Task: estimate the r2SCAN on HSE06 geometries result for Pd_Ga in ZB AsGa (charge -1, spin 1, about C3v symmetry, nucleus: As with 3 Ga at 2.42 to 2.45 Å and 1 Pd at 2.44 Å, 2.44 Å from the atom with the most spin, mean of 3 alike) (remark: the ground state is unsure; sensitive to the k-mesh).
Answer: quadrupole coupling eQVzz/h of ⁷⁵As -20.3 MHz and net spin on the atom (in its Voronoi cell) 0.215 electrons

Task: estimate the transition-state theory on PBEsol with r2SCAN+rVV10's prefactor result for a single Al adatom at a B-type step on Al(111) with Zn in every other edge site (remark: the same calculation in r2SCAN+rVV10 missed its lab check on barriers; the adatom is metastable, as it's lower once it enters or rearranges the surface; the added element's arrangement is assumed; only a scale, as the barrier is under 3 kT).
Answer: rate per path of hopping on the terrace (250 °C) 3e+11 s⁻¹ and rate per path of hopping on the terrace (400 °C) 5.2e+11 s⁻¹

Q: What does RPBE give for SiO2/GaN(1-100) interface with a nearby oxygen vacancy (0.7 Å into the amorphous SiO2 from interface 1, total charge 0, reaction: the O vacancy + H2 → 2 H on its cations) (remark: one path at one site in one model; an end point may not be fully relaxed; the path dips below its end; the end differs between HSE06 and r2SCAN; not checked against measurements)?
A: The reaction energy (final less initial state) is 1.10 eV.

Task: estimate the r2SCAN result for the Mg_Hf-Zr_Hf complex in HfO2 (Pca2_1) (charge-state-specific ground-state geometry) (remark: its two charges lie on unlike sites or axes; not checked against measurements).
Answer: transition level above valence band (0/-2) 0.51 eV, pressure coefficient of the transition level's height above the valence band (0/-2) 0 meV/GPa and pressure coefficient of the transition level's depth below the conduction band (0/-2) 11 meV/GPa

Q: What does B3LYP-D4/C-PCM with no outer waters give for the aqueous [Au(C3H4N2)2]⁺ ion (linear, singlet, ligand bound by 2 ring N, protonated at ring N ×2; ligand, in any protonation state: pyrazole)?
A: The N-H bond length of the most positive H is 1.019 Å, the zero-point energy is 385.6 kJ/mol and the coordination number of Au is 2.

Q: What does HSE06 give for the Na_Mg-Ti_Mg complex in B1 MgO (charge 0, spin 1/2, about Cs symmetry, nucleus: Mg with 6 O at 2.08 to 2.13 Å, 2.98 Å from the atom with the most spin, mean of 2 alike) (remark: the isotropic part lacks core polarization)?
A: The principal ²⁵Mg hyperfine value (smallest in size) is -0.29 MHz, the principal ²⁵Mg hyperfine value (middle in size) is -0.29 MHz and the principal ²⁵Mg hyperfine value (largest in size) is -0.78 MHz.

Task: estimate the r2SCAN+rVV10 result for SiHCl3/monolayer WS2, freestanding (non-dissociative adsorption, θ = 0.72 nm⁻²) (remark: not checked against measurements).
Answer: adsorption energy (negative if bound) -0.36 eV

Q: What does ωB97M-V/SMD//B3LYP-D4 give for the third intermediate of the wet etch of In2O3 by aqueous HF2⁻, for cleavage of the In-O bond of the cluster InF2(H2O)-OIn(OH)2(H2O) (3 further explicit waters, etchant at 1 mol/L, a path on which the metal first binds the new group; at this point: with the bond whole and a new group other than water on the metal)?
A: The In-O Wiberg bond order (bond to the leaving group) is 0.21, the intrinsic atomic orbital charge on the central In is 1.65 e and the intrinsic atomic orbital charge on the leaving O is -0.71 e.

Task: estimate the r2SCAN+rVV10 result for an isolated P adatom on the bare InAs(110) surface (remark: not checked against measurements; the adatom is metastable, as it's lower once it enters or rearranges the surface).
Answer: adsorption energy from the free atom (negative if bound) -2.208 eV

Q: What does RPBE give for AlNi3 (Pm-3m) (AuCu₃-type structure, shear strain on (111) in [11-2], with all other stresses allowed to relax) (remark: past the first instability in PBEsol)?
A: The true shear stress (at 14% shear strain) is 4.04 GPa, the true shear stress (at 15.8% shear strain) is 3.95 GPa and the true shear stress (at 17.5% shear strain) is 3.76 GPa.

Q: What does PBEsol on r2SCAN geometries give for the recoil ejection of O from the surface of pristine TiN(100) after an uptake of 16.8 O atoms nm⁻² (O bonded to 2 Ti atoms of the slab and 3.24 Å lower than the highest atom, initial velocity along the outward normal, 0.71 nm² supercell, T = 0 K) (remark: not checked against measurements)?
A: The frozen-atom removal energy (to take neutral O far away with every atom frozen) is 9.00 eV.

Q: What does r2SCAN+rVV10 give for a short-circuited Ir(110)/HfO2(001)/Ir(110) capacitor with a monoclinic (P21/c) film (8 cation planes thick, clamped to the polar phase's lattice, twofold axis a along the polar phase's long axis, fcc Ir strained to fit the film, abrupt single-domain model, at the wider of its two interfaces) (remark: not checked against measurements)?
A: The distance from the film's outermost cations to the electrode's first plane is 2.64 Å, the buckling of the electrode's first plane is 0.37 Å, the Bader charge of the nearer half of the electrode is -0.28 e/nm², the mean Bader charge of the film's outermost O is -1.17 e and the greatest height of the film's O beyond its outermost cations is 1.07 Å.

Task: estimate the r2SCAN ΔSCF on r2SCAN+rVV10 geometries result for a C atom (in C14H17Ru; bonded to 2 C, and to 3 Ta of the surface) of reacted Ru(EtCp)2 (split into C14H17Ru (on Ta) and H (on Ta)) on bare Ta(110) (coverage 0.81 per nm²) (remark: not checked against measurements; other products may be lower).
Answer: core-level C 1s binding-energy shift (relative to C bonded to H, 2 C and Ru in gaseous Ru(EtCp)2, the higher in binding energy of 2 such, after adding the adsorbate-free surface's work function) -1.06 eV, initial-state part of the C 1s shift (relative to C bonded to H, 2 C and Ru in gaseous Ru(EtCp)2, the higher in binding energy of 2 such, after adding the adsorbate-free surface's work function) 1.83 eV and final-state (screening) part of the C 1s shift (relative to C bonded to H, 2 C and Ru in gaseous Ru(EtCp)2, the higher in binding energy of 2 such, after adding the adsorbate-free surface's work function) -2.89 eV

Q: What does DD-r2SCAN give for the Ti_Al-H_i complex in wurtzite AlN (P6_3mc) (M_tot = 0 μ_B at q = +2, M_tot = 1 μ_B at q = +1, metastable state at q = +2) (remark: one charge is never the lowest (negative U); the pair isn't bound at some charges)?
A: The mass-weighted displacement ΔQ between the charge states (+2/+1) is 1.26 amu^½ Å and the largest displacement of an atom between the charge states (+2/+1) is 0.11 Å.

Q: What does HSE06 give for Cu on Si's site in 3C-SiC (F-43m) (3C polytype, charge -2, spin 1/2, about C1 symmetry, nucleus: C with 3 Si at 1.80 to 1.82 Å and 1 Cu at 2.04 Å, 2.04 Å from the atom with the most spin)?
A: The principal ¹³C hyperfine value (smallest in size) is 2.58 MHz, the principal ¹³C hyperfine value (middle in size) is 3.85 MHz, the principal ¹³C hyperfine value (largest in size) is 17.9 MHz and the core-polarization part of the isotropic ¹³C hyperfine coupling is -4.91 MHz.

Task: estimate the r2SCAN result for an O atom (bonded to 1 In, 2 Ga and 1 Zn; 2.65 Å from the defect) at an O vacancy (charge 0; the missing O was bonded to 2 In and 2 Ga; nearest metals Ga at 1.8 Å, In at 1.9 Å, Ga at 2.4 Å, In at 2.6 Å and Ga at 3.4 Å) in low-density non-crystalline InGaZnO4 (mass density 5.53 g/cm³) (remark: not checked against measurements; a learned potential made the glass; with the core hole its sign may differ).
Answer: initial-state O 1s binding-energy shift (relative to its element's mean in the defect-free film) 0.91 eV and initial-state O 1s binding-energy shift (relative to the same atom without the defect) 0.06 eV

Task: estimate the RPBE result for Br diffusion along the Σ5(310)[001] STGB in fcc Rh (remark: the same calculation in r2SCAN missed its lab check).
Answer: segregation energy from its most stable site in bulk Rh (negative if bound) -1.38 eV

Task: estimate the optB88-vdW result for Se2W (P6_3/mmc) (polytype 2H, shear plane (0001), shear direction [1-100], other σ_ij = 0) (remark: not checked against measurements).
Answer: engineering shear strain at the peak stress 4.4 %

Task: estimate the HSE06 result for Ge on Si's site next to Mg on Si's site in β-Si3N4 (P63/m) (charge -1, spin 1/2, about Cs symmetry, nucleus: Si with 4 N at 1.72 to 1.73 Å, 1.73 Å from the atom with the most spin) (remark: the isotropic part lacks core polarization).
Answer: isotropic ²⁹Si hyperfine coupling a 29.0 MHz and axial ²⁹Si hyperfine coupling b (A∥ = a + 2b) 0.37 MHz

Q: What does r2SCAN with semicore states give for a Zn atom (bonded to 4 O at 1.89 to 2.21 Å) in amorphous Ga-Zn oxide (Ga:Zn = 1:1) (defect-free, quenched sample 4) (remark: such values missed their lab check; a learned potential made the glass)?
A: The quadrupole coupling C_Q of ⁶⁷Zn is -35.6 MHz.

Task: estimate the binary-encounter-Bethe (BEB) theory on G0W0 levels//ωB97X-D3(BJ) result for gaseous P(OH) (name: hydroxophosphorus) (remark: not checked against measurements).
Answer: total electron-impact ionization cross section at 70 eV 5.64 Å², total electron-impact ionization cross section at 100 eV 5.44 Å², total electron-impact ionization cross section at 200 eV 4.28 Å², total electron-impact ionization cross section at 500 eV 2.50 Å² and total electron-impact ionization cross section at 1000 eV 1.51 Å²

Task: estimate the r2SCAN+rVV10 result for the band of the umbrella of CH3 bonded to O (2 modes per cell) at the reacting site after the step Si-H* + SiPh(OMe)3 → Si-SiPh(OMe)2* + MeOH on 2×1-reconstructed (100) face of silicon with one hydrogen atom chemisorbed on every dimer atom (slab model with a cell area of 1.2 nm²) (remark: the product may have lower forms).
Answer: harmonic wavenumber of the band's lowest mode 1460 cm-1 and harmonic wavenumber of the band's highest mode 1466 cm-1

Task: estimate the HSE06 result for interstitial H near the Al2O3/In-terminated InAs(001) interface (2.0 Å into the InAs from interface 2, the lower cation-terminated (001) face of InAs against Al2O3, bonded to 1 As at charge +1, bonded to 1 In at charge -1) (remark: one site in one model).
Answer: net spin moment (charge state -1) 0.00 μB, length of the H atom's shortest bond, to In (charge state -1) 1.727 Å and intrinsic atomic orbital (IAO) charge of the H atom (charge state -1) -0.14 e

Q: What does r2SCAN give for one bromine atom introduced into the amorphous Ti42Si8N50 structure (averaged over the simulated samples) (remark: not checked against measurements; the glass itself settled at a site, which makes this unsure; a most stable site has a host atom moved to another place, and a lower one may have been missed; an unconverged hop may be higher; leaves out a cell with no converged saddle; a learned potential made the glass)?
A: The zero-point correction to the activation energy of diffusion is 0.00 eV.

Task: estimate the r2SCAN+rVV10 result for a shorted capacitor of wurtzite Al0.67Sc0.33N (0001) on Ti-ended TiN(111) and under W(110) (8 cation planes thick, ordered alloy with zigzag chains of the rarer cation, rock-salt TiN and bcc W strained to fit the film, abrupt single-domain model, polarized away from the top interface) (remark: not checked against measurements; the bottom electrode is strained by up to 5.6%).
Answer: out-of-plane electric field in the film (negative if it opposes the polarization) 4.4 MV/cm

Q: What does rev-vdW-DF2 give for solid Bi2(Et)4 (molecular crystal, sp. gr. P21/c, Z(primitive) = 2)?
A: The mean Bi-Bi bond length is 3.037 Å, the mean Bi-C bond length is 2.316 Å, the shortest intermolecular H-H contact is 2.19 Å, the shortest intermolecular C-H contact is 2.86 Å, the shortest intermolecular C-C contact is 3.60 Å and the shortest intermolecular Bi-Bi contact is 4.33 Å.

Q: What does HSE06 on r2SCAN geometries give for a Ga atom (bonded to 5 O; 2.33 Å from the defect) at an O vacancy with one H 4.3 Å away (charge +1; as H on metal; the missing O was bonded to 1 In and 2 Ga; the metals nearest to the vacant site are Ga at 1.9 Å, In at 2.0 Å, Ga at 2.3 Å, In at 2.9 Å and Ga at 3.5 Å) in amorphous oxide of In and Ga in the atomic ratio 1:2 (remark: such values missed their lab check; a learned potential made the glass)?
A: The quadrupole coupling C_Q of ⁷¹Ga is 10.1 MHz.

Task: estimate the r2SCAN on r2SCAN+rVV10 geometries result for the reaction Si-Si + H2 → Si-H + H-Si of one molecule with one Si-Si bond in amorphous Si40O70 cell representing SiOₓ at x = 1.75 (selected typical bond: 2.35 Å, target Si coordination: 3 O and 1 Si, leaving Si coordination: 3 O and 1 Si, angles to the bond at the leaving atom: 105°, 112°, 116°) (remark: not checked against measurements; the glass is a bond-switching model).
Answer: energy of the molecule beside the bond before it reacts (relative to the free gas and the empty glass) -0.02 eV

Q: What does DD-RSH-CAM give for Ru_i in rhombohedral perovskite AlLaO3 (remark: a lower state may be missing; this method missed its lab check on levels)?
A: The zero phonon line (electron capture at charge +2) is 3.62 eV, the relaxation energy (electron capture at charge +2) is 1.11 eV, the mean phonon energy (electron capture at charge +2) is 75 meV, the lower bound on the Huang Rhys factor (electron capture at charge +2) is 14.8, the classical barrier to nonradiative capture (electron capture at charge +2) is 1.41 eV and the emission peak if radiative (electron capture at charge +2) is 2.51 eV.

Q: What does r2SCAN ΔSCF on r2SCAN+rVV10 geometries give for a surface Ir atom (bonded to 9 Ir, and to C and Co of the adsorbate; 0.1 Å above the adsorbate-free surface's top heavy atom; one of 3 alike) beside intact adsorbed dicobalt hexacarbonyl tert-butylacetylene on bare Ir(111) (coverage 0.63 per nm²) (remark: its lab check passed, but had no case like this; partly dissociated, with a bond stretched by over 18%; at best metastable, as a reacted form is lower)?
A: The core-level Ir 4f7/2 binding energy (from the Fermi level, calibrated to one measured line) is 60.70 eV, the core-level Ir 4f7/2 binding-energy shift (relative to the substrate's own line) is -0.11 eV, the initial-state part of the Ir 4f7/2 shift (relative to the substrate's own line) is -0.27 eV and the final-state (screening) part of the Ir 4f7/2 shift (relative to the substrate's own line) is 0.16 eV.

Q: What does HSE06 ΔSCF on r2SCAN+rVV10 geometries give for a surface O atom (bonded to 3 Zr, and to Hf of the adsorbate; 0.6 Å below the adsorbate-free surface's top heavy atom) beside intact adsorbed HfI4 on ZrO2(-111) (monoclinic, hydroxylated, bridging OH at 4.5 nm⁻²) (surface coverage 0.75 nm⁻²) (remark: its lab check passed, but had no case like this; a bond of the surface opens)?
A: The core-level O 1s binding energy (from the vacuum level of the adsorbate-free surface, calibrated to one measured line) is 534.94 eV and the core-level O 1s binding-energy shift (relative to the substrate's own line) is 0.31 eV.

Task: estimate the LAK on r2SCAN geometries result for a Ga atom (bonded to 4 O at 1.82 to 1.89 Å) (the higher in coupling of 2 such) in amorphous In-Ga-Zn oxide (In:Ga:Zn = 1:4:1) (defect-free, quenched sample 3) (remark: such values missed their lab check; a learned potential made the glass).
Answer: quadrupole coupling C_Q of ⁷¹Ga 21.2 MHz